{"compound": "(H3O)Br·H2O", "space_group": "#14", "method": "r2SCAN+rVV10", "elastic modulus c11 [GPa]": 20.4, "elastic modulus c12 [GPa]": 11.3, "elastic modulus c13 [GPa]": 13.8, "elastic modulus c22 [GPa]": 27.7, "elastic modulus c23 [GPa]": 13.9, "elastic modulus c33 [GPa]": 30.8}
{"compound": "V2Bi4O11", "space_group": "#1", "method": "DFT (r2SCAN)", "elastic modulus c24 [GPa]": -1.3, "elastic modulus c25 [GPa]": -7.8, "elastic modulus c26 [GPa]": 0.0, "elastic modulus c34 [GPa]": 6.9, "elastic modulus c35 [GPa]": -2.4, "elastic modulus c36 [GPa]": -7.8}
{"compound": "Sn3Rh4As", "space_group": "#6", "method": "DFT (r2SCAN)", "elastic modulus c11 [GPa]": 252, "elastic modulus c12 [GPa]": 140, "elastic modulus c13 [GPa]": 118, "elastic modulus c22 [GPa]": 140, "elastic modulus c23 [GPa]": 117, "elastic modulus c33 [GPa]": 171}
{"compound": "tetradymite (Bi2Te2S)", "space_group": "R-3m", "method": "r2SCAN+rVV10", "elastic modulus c11 [GPa]": 79.3, "elastic modulus c12 [GPa]": 20.5, "elastic modulus c13 [GPa]": 17.2, "elastic modulus c33 [GPa]": 31.8, "elastic modulus c44 [GPa]": 14.9, "elastic modulus c14 [GPa]": -7.7}
{"compound": "AlZn3Ba2", "space_group": "#8", "method": "DFT (r2SCAN)", "elastic modulus c44 [GPa]": 6.3, "elastic modulus c55 [GPa]": 16.3, "elastic modulus c66 [GPa]": 18.3, "elastic modulus c15 [GPa]": -13.8, "elastic modulus c25 [GPa]": 11.9, "elastic modulus c35 [GPa]": -4.7}
{"compound": "KTiBr3", "space_group": "P1", "method": "r2SCAN+U+rVV10", "elastic modulus c44 [GPa]": 6.4, "elastic modulus c55 [GPa]": 7.7, "elastic modulus c66 [GPa]": 7.5, "elastic modulus c14 [GPa]": 0.1, "elastic modulus c15 [GPa]": 0.1, "elastic modulus c16 [GPa]": -0.4}
{"compound": "C10H7Cu3I2N2S", "space_group": "C2/m", "method": "r2SCAN+rVV10", "elastic modulus c11 [GPa]": 20.7, "elastic modulus c12 [GPa]": 12.7, "elastic modulus c13 [GPa]": 2.5, "elastic modulus c22 [GPa]": 62.8, "elastic modulus c23 [GPa]": 16.2, "elastic modulus c33 [GPa]": 59.0}
{"compound": "CaSc2Te4", "space_group": "Imma", "method": "r2SCAN+rVV10", "elastic modulus c44 [GPa]": 20.8, "elastic modulus c55 [GPa]": 21.1, "elastic modulus c66 [GPa]": 36.3}
{"compound": "Mo4W2VNb2", "space_group": "#12", "method": "DFT (r2SCAN)", "elastic modulus c11 [GPa]": 374, "elastic modulus c12 [GPa]": 158, "elastic modulus c13 [GPa]": 215, "elastic modulus c22 [GPa]": 437, "elastic modulus c23 [GPa]": 158, "elastic modulus c33 [GPa]": 381}
{"compound": "Cu4Sr3", "space_group": "#63", "method": "DFT (r2SCAN)", "elastic modulus c44 [GPa]": 17.1, "elastic modulus c55 [GPa]": 27.7, "elastic modulus c66 [GPa]": 18.2}
{"compound": "Al2Pd9Ti", "space_group": "#123", "method": "DFT (r2SCAN)", "elastic modulus c11 [GPa]": 236, "elastic modulus c12 [GPa]": 157, "elastic modulus c13 [GPa]": 164, "elastic modulus c33 [GPa]": 228, "elastic modulus c44 [GPa]": 102, "elastic modulus c66 [GPa]": 98.5}
{"compound": "PtTiZr", "space_group": "#74", "method": "DFT (r2SCAN)", "elastic modulus c44 [GPa]": 88.9, "elastic modulus c55 [GPa]": 82.9, "elastic modulus c66 [GPa]": 76.5}
{"compound": "arsenopyrite-type RuSbTe", "space_group": "#14", "method": "DFT (r2SCAN)", "elastic modulus c44 [GPa]": 76.6, "elastic modulus c55 [GPa]": 67.6, "elastic modulus c66 [GPa]": 93.1, "elastic modulus c15 [GPa]": 10.7, "elastic modulus c25 [GPa]": -14.6, "elastic modulus c35 [GPa]": -19.2}
{"compound": "EuPdSb", "space_group": "Pnma", "method": "DFT (r2SCAN)", "elastic modulus c44 [GPa]": 43.2, "elastic modulus c55 [GPa]": 38.3, "elastic modulus c66 [GPa]": 34.0}
{"compound": "Y4BaSi5O17", "space_group": "#11", "method": "DFT (r2SCAN)", "elastic modulus c46 [GPa]": 18.2}
{"compound": "C31H32BrN3O3", "space_group": "P1", "method": "r2SCAN+rVV10", "elastic modulus c44 [GPa]": 4.2, "elastic modulus c55 [GPa]": 5.4, "elastic modulus c66 [GPa]": 3.0, "elastic modulus c14 [GPa]": 0.4, "elastic modulus c15 [GPa]": -5.7, "elastic modulus c16 [GPa]": -0.2}
{"compound": "Nd3GaO6", "space_group": "Cmc21", "method": "DFT (r2SCAN)", "elastic modulus c11 [GPa]": 224, "elastic modulus c12 [GPa]": 81.8, "elastic modulus c13 [GPa]": 92.9, "elastic modulus c22 [GPa]": 217, "elastic modulus c23 [GPa]": 93.1, "elastic modulus c33 [GPa]": 262}
{"compound": "RuNi3Y2", "space_group": "#166", "method": "DFT (r2SCAN)", "elastic modulus c11 [GPa]": 204, "elastic modulus c12 [GPa]": 110, "elastic modulus c13 [GPa]": 104, "elastic modulus c33 [GPa]": 222, "elastic modulus c44 [GPa]": 47.0, "elastic modulus c14 [GPa]": 12.3}
{"compound": "Sc3SbO7", "space_group": "#63", "method": "DFT (r2SCAN)", "elastic modulus c11 [GPa]": 290, "elastic modulus c12 [GPa]": 98.9, "elastic modulus c13 [GPa]": 146, "elastic modulus c22 [GPa]": 365, "elastic modulus c23 [GPa]": 107, "elastic modulus c33 [GPa]": 341}
{"compound": "C9H14N2O2S2", "space_group": "#2", "method": "r2SCAN+rVV10", "elastic modulus c24 [GPa]": -2.2, "elastic modulus c25 [GPa]": -1.0, "elastic modulus c26 [GPa]": 0.7, "elastic modulus c34 [GPa]": 6.0, "elastic modulus c35 [GPa]": 0.7, "elastic modulus c36 [GPa]": 1.0}
{"compound": "In2CaSr2Sb4", "space_group": "#12", "method": "r2SCAN+rVV10", "elastic modulus c44 [GPa]": 12.7, "elastic modulus c55 [GPa]": 17.0, "elastic modulus c66 [GPa]": 19.2, "elastic modulus c15 [GPa]": -2.4, "elastic modulus c25 [GPa]": -1.6, "elastic modulus c35 [GPa]": 1.1}
{"compound": "Al5Rh6Sc", "space_group": "#65", "method": "DFT (r2SCAN)", "elastic modulus c44 [GPa]": 110, "elastic modulus c55 [GPa]": 108, "elastic modulus c66 [GPa]": 100}
{"compound": "PdIrTi", "space_group": "#63", "method": "DFT (r2SCAN)", "elastic modulus c44 [GPa]": 115, "elastic modulus c55 [GPa]": 126, "elastic modulus c66 [GPa]": 74.3}
{"compound": "FeTm3Si3", "space_group": "#12", "method": "DFT (r2SCAN)", "elastic modulus c11 [GPa]": 196, "elastic modulus c12 [GPa]": 58.3, "elastic modulus c13 [GPa]": 36.1, "elastic modulus c22 [GPa]": 188, "elastic modulus c23 [GPa]": 61.2, "elastic modulus c33 [GPa]": 205}
{"compound": "D022-Al3Sc", "method": "DFT (r2SCAN)", "elastic modulus c11 [GPa]": 170, "elastic modulus c12 [GPa]": 64.4, "elastic modulus c13 [GPa]": 42.0, "elastic modulus c33 [GPa]": 170, "elastic modulus c44 [GPa]": 73.8, "elastic modulus c66 [GPa]": 106}
{"compound": "CoMn2V3P6O24", "space_group": "#1", "method": "r2SCAN+U", "elastic modulus c44 [GPa]": 58.8, "elastic modulus c55 [GPa]": 53.7, "elastic modulus c66 [GPa]": 56.6, "elastic modulus c14 [GPa]": 7.9, "elastic modulus c15 [GPa]": 2.6, "elastic modulus c16 [GPa]": 2.1}
{"compound": "HfNiON", "space_group": "#11", "method": "DFT (r2SCAN)", "elastic modulus c11 [GPa]": 391, "elastic modulus c12 [GPa]": 141, "elastic modulus c13 [GPa]": 135, "elastic modulus c22 [GPa]": 371, "elastic modulus c23 [GPa]": 100, "elastic modulus c33 [GPa]": 215}
{"compound": "Y2Pd2In", "space_group": "P4/mbm", "method": "DFT (r2SCAN)", "elastic modulus c11 [GPa]": 133, "elastic modulus c12 [GPa]": 74.1, "elastic modulus c13 [GPa]": 73.6, "elastic modulus c33 [GPa]": 121, "elastic modulus c44 [GPa]": 43.1, "elastic modulus c66 [GPa]": 40.8}
{"compound": "Ca2AgBiSe4", "space_group": "P2/m", "method": "r2SCAN+rVV10", "elastic modulus c44 [GPa]": 32.2, "elastic modulus c55 [GPa]": 31.7, "elastic modulus c66 [GPa]": 29.2, "elastic modulus c15 [GPa]": -9.7, "elastic modulus c25 [GPa]": 8.2, "elastic modulus c35 [GPa]": -1.2}
{"compound": "Ga9Pt2Dy3", "space_group": "#71", "method": "DFT (r2SCAN)", "elastic modulus c11 [GPa]": 180, "elastic modulus c12 [GPa]": 61.2, "elastic modulus c13 [GPa]": 66.1, "elastic modulus c22 [GPa]": 148, "elastic modulus c23 [GPa]": 63.3, "elastic modulus c33 [GPa]": 207}
{"compound": "WFeGe", "space_group": "F-43m", "method": "DFT (r2SCAN)", "elastic modulus c11 [GPa]": 391, "elastic modulus c12 [GPa]": 157, "elastic modulus c44 [GPa]": 120}
{"compound": "Ir5Zr4Mg", "space_group": "#123", "method": "DFT (r2SCAN)", "elastic modulus c11 [GPa]": 224, "elastic modulus c12 [GPa]": 219, "elastic modulus c13 [GPa]": 120, "elastic modulus c33 [GPa]": 307, "elastic modulus c44 [GPa]": 61.6, "elastic modulus c66 [GPa]": 76.7}